DFT results

crystal  space group  case  theory  zero phonon line (hole capture at charge 0) [eV]  relaxation energy (hole capture at charge 0) [eV]  mean phonon energy (hole capture at charge 0) [meV]  lower bound on the Huang Rhys factor (hole capture at charge 0)  classical barrier to nonradiative capture (hole capture at charge 0) [eV]  emission peak if radiative (hole capture at charge 0) [eV]
magnesite (MgCO<sub>3</sub>)  R-3c, rhombohedral  oxygen-site fluorine  r²SCAN with HSE06 band edges  4.00  2.58  77  33.7  0.19  1.42